Computed values

Within transition-state theory on HSE06-D3(BJ)//r2SCAN+rVV10, the reaction O-AlMe(OiPr)* + O3 → O-Al(OiPr)(CH2-OOOH)* (oxidant's insertion; following O-H* + AlMe2(OiPr) → O-AlMe(OiPr)* + CH4; the grafted Al is bonded to one O and one OH of the surface) on α-cristobalite SiO<sub>2</sub>(101) with single silanols (one OH per surface Si) at 4.9 per nm² (1.63 nm² cell) (remark: not checked against measurements; one determinant describes ozone poorly) is found to have a log10 of the rate of crossing the barrier in s⁻¹ (from the gas at 1 Torr, per free site, 100 °C) of -2.0, a log10 of the rate of crossing the barrier in s⁻¹ (from the gas at 1 Torr, per free site, 200 °C) of -1.2, a log10 of the rate of crossing the barrier in s⁻¹ (from the gas at 1 Torr, per free site, 300 °C) of -0.6, a log10 of the rate of crossing the barrier in s⁻¹ (from the gas at 1 Torr, per free site, 400 °C) of -0.2, a log10 of the rate constant of crossing the barrier in s⁻¹ (from the adsorbed state, 100 °C) of 5.2 and a log10 of the rate constant of crossing the barrier in s⁻¹ (from the adsorbed state, 200 °C) of 6.6.
The reaction SiHCl3(g) → SiCl3* + H* (dissociative adsorption) at two neighbouring atoms of a step's edge (bare Si and bare Si) on stepped Si(001)-(2×1) with nonrebonded SB steps, H-terminated except at the reaction site (4.73 nm² cell) was studied in transition-state theory on HSE06-D3(BJ)//r2SCAN+rVV10 (remark: r2SCAN+rVV10 missed its lab check on barriers; a spin crossing wasn't calculated; its electronic state is in doubt), where its log10 of the rate of crossing the barrier in s⁻¹ (from the gas at 1 Torr, per free site, 400 °C) equals 2.3, its log10 of the rate of crossing the barrier in s⁻¹ (from the gas at 1 Torr, per free site, 600 °C) equals 2.2, its log10 of the rate of crossing the barrier in s⁻¹ (from the gas at 1 Torr, per free site, 800 °C) equals 2.2, its log10 of the rate of crossing the barrier in s⁻¹ (from the gas at 1 Torr, per free site, 1000 °C) equals 2.2, its log10 of the rate constant of crossing the barrier in s⁻¹ (from the adsorbed state, 400 °C) equals 9.4 and its log10 of the rate constant of crossing the barrier in s⁻¹ (from the adsorbed state, 600 °C) equals 10.1.
The reaction SiHCl3(g) → SiHCl2* + Cl* (dissociative adsorption; SiHCl2 goes to the Ge adatom and Cl to the Ge rest atom) at an adatom and the nearest rest atom (bare Ge and bare Ge) on clean Ge(111)-2×2 with adatoms (1.66 nm² cell) was studied in transition-state theory on HSE06-D3(BJ)//r2SCAN+rVV10 (remark: r2SCAN+rVV10 missed its lab check on barriers), where its log10 of the rate of crossing the barrier in s⁻¹ (from the gas at 1 Torr, per free site, 300 °C) equals -5.7, its log10 of the rate of crossing the barrier in s⁻¹ (from the gas at 1 Torr, per free site, 400 °C) equals -4.6, its log10 of the rate of crossing the barrier in s⁻¹ (from the gas at 1 Torr, per free site, 500 °C) equals -3.7, its log10 of the rate constant of crossing the barrier in s⁻¹ (from the adsorbed state, 300 °C) equals 0.2, its log10 of the rate constant of crossing the barrier in s⁻¹ (from the adsorbed state, 400 °C) equals 1.9 and its log10 of the rate constant of crossing the barrier in s⁻¹ (from the adsorbed state, 500 °C) equals 3.3.
Within transition-state theory on rev-vdW-DF2//r2SCAN+rVV10, the etch step (*Si)2(*SiH)GeF + HF(g) → (*Si)(*SiH)GeF2 + *SiH (HF breaking the Ge-Si back bond) on Si0.5Ge0.5(100)-(2×1), with one H on each dimer atom (at a site where one Ge atom starts bonded to F at 1.76, Si at 2.40, Si at 2.41, Si at 2.45 Å, 1.22 nm² cell) (remark: r2SCAN+rVV10 missed its lab check on barriers; one random arrangement of the alloy) is found to have a log10 of the rate of crossing the barrier in s⁻¹ (from the gas at 1 Torr, per free site, 25 °C) of -16.5, a log10 of the rate of crossing the barrier in s⁻¹ (from the gas at 1 Torr, per free site, 250 °C) of -8.1, a log10 of the rate of crossing the barrier in s⁻¹ (from the gas at 1 Torr, per free site, 600 °C) of -3.6, a log10 of the rate constant of crossing the barrier in s⁻¹ (from the adsorbed state, 25 °C) of -14.7, a log10 of the rate constant of crossing the barrier in s⁻¹ (from the adsorbed state, 250 °C) of -3.0 and a log10 of the rate constant of crossing the barrier in s⁻¹ (from the adsorbed state, 600 °C) of 3.3.
The etch step *TiF2 + HF(g) → *TiF2-F + H (on 1 O) (HF splitting its H-F bond; once the site has reacted with 2 HF) on bare anatase TiO<sub>2</sub>(101) (1.16 nm² cell) was studied in transition-state theory on r2SCAN+rVV10 (remark: not checked against measurements; a lower path may exist), where its log10 of the rate of crossing the barrier in s⁻¹ (from the gas at 1 Torr, per free site, 250 °C) equals 4.2, its log10 of the rate of crossing the barrier in s⁻¹ (from the gas at 1 Torr, per free site, 600 °C) equals 3.5, its log10 of the rate constant of crossing the barrier in s⁻¹ (from the adsorbed state, 25 °C) equals 3.9, its log10 of the rate constant of crossing the barrier in s⁻¹ (from the adsorbed state, 250 °C) equals 7.6 and its log10 of the rate constant of crossing the barrier in s⁻¹ (from the adsorbed state, 600 °C) equals 9.5.
The reaction N-W(NtBu)2(NMe2)* + NH3 → N-W(NtBu)2(NH2)* + HNMe2 (co-reactant's ligand exchange; following N-H* + W(NtBu)2(NMe2)2 → N-W(NtBu)2(NMe2)* + HNMe2; the grafted W is bonded to one NH of the surface) on β-Si<sub>3</sub>N<sub>4</sub>(0001) terminated with 6.0 NH<sub>2</sub> and 6.0 NH groups per nm² (1.50 nm² cell) was studied in transition-state theory on RPBE//r2SCAN+rVV10 (remark: r2SCAN+rVV10 missed its lab check on barriers), where its log10 of the rate of crossing the barrier in s⁻¹ (from the gas at 1 Torr, per free site, 100 °C) equals -16.8, its log10 of the rate of crossing the barrier in s⁻¹ (from the gas at 1 Torr, per free site, 200 °C) equals -13.0, its log10 of the rate of crossing the barrier in s⁻¹ (from the gas at 1 Torr, per free site, 300 °C) equals -10.6 and its log10 of the rate of crossing the barrier in s⁻¹ (from the gas at 1 Torr, per free site, 400 °C) equals -8.8.
The reaction AsH3(g) → AsH2* + H* (dissociative adsorption) at the two atoms of one dimer (bare Si and bare Si) on clean Si(001)-(2×1) with a subsurface C atom under the reaction site (2.36 nm² cell) was studied in transition-state theory on HSE06-D3(BJ)//r2SCAN+rVV10 (remark: r2SCAN+rVV10 missed its lab check on barriers), where its log10 of the rate of crossing the barrier in s⁻¹ (from the gas at 1 Torr, per free site, 1000 °C) equals 4.5, its log10 of the rate constant of crossing the barrier in s⁻¹ (from the adsorbed state, 400 °C) equals 9.1, its log10 of the rate constant of crossing the barrier in s⁻¹ (from the adsorbed state, 600 °C) equals 9.9, its log10 of the rate constant of crossing the barrier in s⁻¹ (from the adsorbed state, 800 °C) equals 10.4 and its log10 of the rate constant of crossing the barrier in s⁻¹ (from the adsorbed state, 1000 °C) equals 10.7.
The reaction CH3(g) + H* → CH4(g) (abstraction by a radical) at a surface Ga atom on H-covered GaN(0001) (H on three top atoms in four, 1.05 nm² cell) was studied in transition-state theory on HSE06-D3(BJ)//r2SCAN+rVV10 (remark: r2SCAN+rVV10 missed its lab check on barriers), where its log10 of the rate of crossing the barrier in s⁻¹ (from the gas at 1 Torr, per free site, 700 °C) equals 3.0, its log10 of the rate of crossing the barrier in s⁻¹ (from the gas at 1 Torr, per free site, 900 °C) equals 3.0, its log10 of the rate of crossing the barrier in s⁻¹ (from the gas at 1 Torr, per free site, 1100 °C) equals 3.1, its log10 of the rate constant of crossing the barrier in s⁻¹ (from the adsorbed state, 700 °C) equals 9.2, its log10 of the rate constant of crossing the barrier in s⁻¹ (from the adsorbed state, 900 °C) equals 9.8 and its log10 of the rate constant of crossing the barrier in s⁻¹ (from the adsorbed state, 1100 °C) equals 10.3.